## tetragonal Al2Mo2Ti (P4/mbm), (100) surface plane, 6.7 Å film
DFT-r2SCAN results
work function φ: 4.22 eV

## Zr2TiMnS6 (R3), Co substituting for Mn, 1 in 4
DFT-PBEsol results
DOS within ~0.4 eV of E_F: 0.487 states/eV per atom
spin polarization near the Fermi level: -19.79 %
total spin moment m_s of the cell: 12.43 μB
highest spin magnetic moment among all atomic sites: 3.660 μB

## tetragonal CoMnS2 (P-4m2), freestanding sheet, 1 layer
r²SCAN+rVV10 results
work function φ: 5.01 eV

## monoclinic In2Cs4SeCl9 (Cm), far pair
TASK results
total spin moment m_s of the cell: 2 μB
highest spin magnetic moment among all atomic sites: 0.586 μB

## orthorhombic AlTi2HfN (Cmcm), neutral B at an interstitial site, 30-atom cell, from the pure elements
optB86b-vdW results
remark: doubtful: it includes the strain energy of another functional's geometry
formation energy E_f: 0.68 eV

## tetragonal AgTaHf (P4/nmm), (110) surface plane, 14.4 Å film
PET-OMat-S (machine-learned potential) results
surface formation energy: 1.75 J/m2

## tetragonal Al5Fe2Ti (I4/mmm), (100) surface plane, 3.9 Å film
HSE12s results
work function φ: 4.26 eV

## FeIr2Pt (I-4m2)
HISS results
DOS within ~0.2 eV of E_F: 0.315 states/eV per atom
spin polarization near the Fermi level: 0.14 %
highest spin magnetic moment among all atomic sites: 3.665 μB

## tetragonal HgCu2SiS4 (I-42m)
MACE-MPA-0 (machine-learned potential) results
mean atomic volume: 19.8 Å^3/atom

## trigonal Co4WTa (P-3m1), (10-10) surface plane, 4.0 Å film
SevenNet-l3i5 (machine-learned potential) results
surface formation energy: 2.53 J/m2

## tetragonal Zr2YN3 (I4/mmm), (001) surface plane, 20.9 Å film
DFT-r2SCAN results
DOS within ~0.2 eV of E_F: 0.226 states/eV per atom

## hexagonal Al3AuLa3Si2 (P-62m), (10-10) surface plane, 12.5 Å film
DFT-HSE06 results
work function φ: 2.43 eV

## tetragonal NiPt2CoFe2 (P4mm)
EAM (force field) results
incompressibility: 187 GPa

## PdPtMg3, slab model of the (001) surface, about 9 Å thick ({110} on the underlying tetragonal axes)
DFT-HSE06 results
DOS within ~0.2 eV of E_F: 0.311 states/eV per atom

## Mo2CrPtN (P4/mmm), neutral Cr vacancy, 30-atom cell, from the pure elements
DFT-PBEsol results
formation energy E_f: 1.11 eV

## CaPb2Te3, (010) film, about 10 Å thick, with Ba for the outermost Ca
SCAN+rVV10 results
E_vac − E_VBM: 4.19 eV

## orthorhombic AuRh2Sc5 (Fmmm), neutral Au self-interstitial, 32-atom cell
DFT-PBEsol results
DOS within ~0.4 eV of E_F: 0.902 states/eV per atom

## rhombohedral ordered AlAs0.125P0.375Sb0.5 (R-3m)
DFT-r2SCAN results
mass per unit volume: 4.556 g/cc
mean NN distance: 2.636 Å
cell length a: 7.457 Å
cell length c: 19.77 Å
average distance from As to its 6 nearest neighbors: 2.601 Å
average distance from P to its 6 nearest neighbors: 2.553 Å

## PbHf2C MAX phase, P dopant on a C site, 1 in 8
optB86b-vdW results
remark: doubtful: it includes the strain energy of another functional's geometry
energy of substitution: 0.58 eV

## monoclinic Zn3Cu2Au4 (C2/m)
DFT-r2SCAN results
cell length a: 11.97 Å
lattice parameter b: 3.774 Å
cell length c: 6.295 Å
mass per unit volume: 13.66 g/cc
mean NN distance: 2.653 Å
β angle of the conventional unit cell: 108.1 degrees

## orthorhombic Al2GaP3 (C2221), (110) surface plane, 10.4 Å film
mBEEF results
theoretical direct band gap: 1.468 eV

## monoclinic LiH3O2 (C2/m)
HSE06+D3 results
theoretical energy gap: 6.85 eV

## α-TeO2 (P41212), Ca substituting for Te, 1 in 8
DFT-PBEsol results
energy of substitution: -3.52 eV

## monoclinic Zn3CdMg2S6 (Cm)
DFT-HSE06 results
cell length a: 20.61 Å
lattice parameter b: 3.943 Å
cell length c: 6.420 Å